Computed values

wurtzite AlN, molybdenum substitutional on aluminum (Mo_Al), charge +2, spin 1/2, about Cs symmetry, nucleus: Al with 4 N at 1.87 to 1.96 Å, 3.2 Å from the atom with the most spin, mean of 2 alike by PBEsol on HSE06 geometries => quadrupole coupling constant C_Q(²⁷Al) 6.79 MHz, local spin population from Voronoi analysis 0.011 electrons
α-Al2O3 (R-3c), C on Al's site next to Ca on Al's site, charge -1, spin 1/2, about C1 symmetry, nucleus: Al with 6 O at 1.80 to 2.10 Å, 3.16 Å from the atom with the most spin by PBEsol on HSE06 geometries => quadrupole coupling constant C_Q(²⁷Al) 5.22 MHz, local spin population from Voronoi analysis 0.009 electrons